According to DFT-r2SCAN, LaNi₄In (#216) has a ρ_calc of 8.92 g cm⁻³, an E_compound − E_competing phases of 45 meV atom⁻¹, a cohesive energy of the solid of 4.42 eV atom⁻¹ and a DOS at E_F of 0.51 per eV per atom.

According to DFT-r2SCAN, B₄AsP₃ (#121) has a magnetic moment of 0.00 μ_B/atom.

According to r²SCAN, BP, doped with 10^19 cm⁻³ Be, grown at 1100 °C with anion share 0.4 (remark: an upper limit) has a log10 of the number of compensating elementary charges per cm³ of 12.

At the DFT-r2SCAN level, LiSi5BO12 (C2221) shows a ρ_calc of 1.58 g cm⁻³, an E_compound − E_competing phases of 70 meV atom⁻¹ and a cohesive energy of the solid of 6.29 eV atom⁻¹.

At the DFT-r2SCAN level, Gd₃Pd (#62) shows a magnetic moment of 6.00 μ_B/atom.

At the DFT-r2SCAN level, AcRhGe (P4/nmm) shows a cell volume per atom of 25.4 Å³/atom.

According to optB86b-vdW, Nb₂SeS₃ (#6) has an energy per unit area required to peel a layer from the bulk of 26.9 meV/Å².

At the DFT-r2SCAN level, RbPbBiF6 (Cmcm) shows a ρ_calc of 6.48 g cm⁻³ and an E_compound − E_competing phases of 26 meV atom⁻¹.

According to r²SCAN, GaN, doped with 10^16.5 cm⁻³ Mg, grown at 1000 °C with anion share 1 and 10^0 bar of hydrogen, annealed at 1000 °C (remark: hydrogen from H2 or its compound with the anion, whichever gives it the lower chemical potential) has a Fermi energy at 300 K of 0.230 eV.

According to DFT-PBE, the Cu Σ11(113) GB with B solute has a work of separation (WoS) of 3.02 J/m^2, a solute segregation energy of -1.08 eV per solute, a segregation energy of the least favorably bound solute of -1.08 eV and a grain boundary excess length of 0.241 Å.

According to DFT-r2SCAN, Si: silicon with 2 C and 2 O added, structure 5f6434 has an E − E_start of -3.00 eV.

At the DFT-r2SCAN level, Na₃GaF₆ (sodium hexafluorogallate) (#146) shows a modulus of rigidity of 25 GPa and a Young's modulus (Y) of 66 GPa.

According to RPBE, the (1 1 2) facet of CeNi₂Si₂ (#139) has a N adsorption energy (RPBE) of -0.44 eV.

According to r²SCAN, 10^16 cm⁻³ Na-doped SnSe from growth at 300 °C and anion share 1 (remark: an upper limit) has a log10 of the number of compensating elementary charges per cm³ of 12.

At the r²SCAN+rVV10 level, YBi₂O₄I (#123) shows a ρ_calc of 7.97 g cm⁻³, an E_compound − E_competing phases of -68 meV atom⁻¹ and a cohesive energy of the solid of 4.94 eV atom⁻¹.

According to RPBE, the (0 0 1) facet of LaRuGa (#129) (remark: on (001), nearest to Ga and Ru) has a DFT-RPBE N₂ dissociation barrier starting from the gas-phase molecule of 1.86 eV, a dissociation barrier of adsorbed N₂ (RPBE) of 1.97 eV and a N₂ dissociation TS energy (RPBE) of 1.86 eV.